DFT results

DFT-r2SCAN gives the V_Se⁰ defect in AsOsSe [P21/c, No. 14] (Se-rich) an energy of formation of 4.2 eV.

DFT-r2SCAN predicts that the (001) surface of VWO4 [Pbcn] has a work function of 4.7 eV.

r2SCAN+rVV10 gives the (100) surface of PbZrO4 [Cmmm] an electron affinity χ from a semilocal functional of 6.16 eV and a VBM depth below vacuum (semi-local functional) of 7.62 eV.

optB86b-vdW gives CaPbTe2 [R-3m, No. 166] a ΔEf of -1.0 eV per atom.

GW (G₀W₀@r2SCAN) predicts that K2O2Pd [Immm, No. 71] has a calculated E_gap of 3.7 eV.

DFT-r2SCAN predicts that a (100)-oriented surface of Ag3CuS2 [I41/a, No. 88] has an ionization potential of 5.2 eV.

PBEsol with ACBN0's U's predicts that AlN (aluminum nitride) has a mean ACBN0 U_p of the most electronegative anion of 7.7 eV.

RPBE predicts that the (110) surface of V5Sb4 [I4/m] has a H adsorption energy (RPBE) of 0.499 eV.

DFT-r2SCAN gives Fe2O5Sr2 [Fmmm, No. 69] a largest local moment of 3.73 μ_B, a magnetisation μ0M of 0.00 T and an E(lowest non-FM order) − E(FM) of -216 meV per magnetic atom. When Fe2O5Sr2 (Pnma) is measured, the ordered moment is 4.5 μB (for Fe, 77 K).

DFT-r2SCAN gives a (011)-oriented surface of Li2Cr2O7 (lithium dichromate) [C2/c, No. 15] (no spin) an ionization potential of 8.4 eV.

HSE06+D3 predicts that SnS (tin(II) sulfide) [Pnma, No. 62] has a calculated smallest valence-to-conduction band separation at the same k-point of 1.21 eV, a density of 5.43 g cm⁻³ and a formation energy with respect to competing phases of -101 meV per atom. Experimentally, it has a smallest direct gap of 1.3 eV (orthorhombic, approximate) and a density of 5.08 g/cm³ (288 to 298 K).

r2SCAN+U gives CoTeO3 (cobalt tellurite) [Pnma, No. 62] a B0 of 100 GPa.

the study of a defect (r2SCAN+rVV10, against HSE06's band edges) predicts that the P_i defect in Bi2Se5Sr2 [P-3m1, No. 164] has a defect formation energy (DFE) with EF at the center of the band gap, under defect-favoring growth conditions of 1.73 eV and an energy to form the interstitial from its elemental reservoir at a mid-gap Fermi level of 1.73 eV.

DFT-r2SCAN gives a (121)-oriented surface of CuNiSc [Imma, No. 74] (no spin) a work function of 3.9 eV.

DFT-HSE06 gives GeN4SiZn2 [P21, No. 4] a calculated smallest valence-to-conduction band separation at the same k-point of 4.16 eV.

DFT-r2SCAN gives Ba2La2O5 [C2/m, No. 12] a total magnetic moment per atom of 0.0 μB per atom.

DFT-r2SCAN predicts that the V_Cu⁰ defect in Cu3DyS3 [R-3, No. 148] (Cu-rich) has an energy of formation of 0.1 eV.

DFT-r2SCAN gives Dy3Fe2Si3 [Cmcm, No. 63] a density of 7.59 g cm⁻³, a formation energy with respect to competing phases of 34 meV per atom and an electronic density of states at the Fermi level N(EF) of 0.60 per eV per atom.

r2SCAN+rVV10 predicts that SrErAgSe3 [Cmcm] has a density of 6.67 g cm⁻³ and a formation energy with respect to competing phases of 13 meV per atom.

DFT-PBEsol gives C5HfZr4 [I4/mmm, No. 139] a total magnetic moment per atom of 0.0 μB per atom.

r2SCAN+rVV10 predicts that AuIn15S8Se16 [Cm, No. 8] has a ΔEf of -0.5 eV per atom.

DFT-HSE06 gives KGaSb4 [Pnma] a calculated E_gap of 0.8 eV.

DFT-r2SCAN gives BCu3FO4 [P21/c, No. 14] a calculated E_gap of 0.5 eV.

r2SCAN+rVV10 gives Cd7Cu16FeS16Sn8Te16 [Fmm2, No. 42] a density of 5.60 g cm⁻³, a formation energy with respect to competing phases of 65 meV per atom, a cohesive energy (E_coh) of 3.41 eV per atom and an electronic density of states at the Fermi level N(EF) of 0.00 per eV per atom.

DFT-r2SCAN gives a (010)-oriented surface of La2SbSn [Cmcm, No. 63] a surface energy per unit area of 0.6 J/m².

DFT-r2SCAN gives a (301)-oriented surface of Pt4Ta [I4/m, No. 87] a work function of 4.8 eV.

DFT-r2SCAN gives 4H-silicon carbide [P63mc, No. 186] a ΔEf of -0.3 eV per atom. Experimentally, it has a formation enthalpy of -0.345 eV/atom (4H).

derived from a search for surface states (r2SCAN) gives chalcopyrite MgP2Sn (remark: may differ on a face or cut of like energy) a semilocal Eg(surface)/Eg(bulk) of 75 %.

DFT-r2SCAN gives the H_i defect in In2SnTm [P4/mmm, No. 123] (remark: 4f moments left out) a H–host binding energy for a single guest atom of -0.83 eV, a relaxation volume of one H interstitial of 6.8 Å^3 and a change in total magnetic moment of the cell on adding one H atom of 0.00 μ_B.

r2SCANh gives BaO48Sr7Ta16 [Cm, No. 8] a calculated E_gap of 4.7 eV.

DFT-r2SCAN predicts that GeSb31Sc32 [Im-3m, No. 229] has a total magnetic moment per atom of 0.0 μB per atom.

DFT-r2SCAN gives chlorine dissolved at low concentration in N2TaY [Pnma, No. 62] a solution energy of Cl on the N site of 0.99 eV, a solution energy of Cl on the N site at saturation of 4.07 eV and a misfit volume of substitutional chlorine on the nitrogen sublattice of 10.6 Å^3.